First-principles data

PBE predicts that Hg substituting for In (site 2 of 2) in CuIn2Al3O8 [P1] (1 in 4) has an a-axis lattice constant of 3.298 angstrom, a lattice parameter b of 5.816 angstrom, a c of 8.590 angstrom, a ⟨dNN⟩ (dopant site, 6-fold coordination) of 2.367 angstrom and an atomic volume change ΔΩ/Ω0 of 0.532 %. PBEsol gives ZrTiO4 [P2/c] an a-axis lattice constant of 5.473 angstrom, a lattice parameter b of 5.490 angstrom, a c of 5.755 angstrom, a theoretical density of 4.411 g/cm^3, a mean nearest-neighbor separation of 1.945 angstrom and a ∠(a, c) of the conventional cell of 117.8 deg. In the lab, ZrTiO4 (orthorhombic, Pbcn) shows a density of 5.15 g/cm³ (theoretical density from unit cell).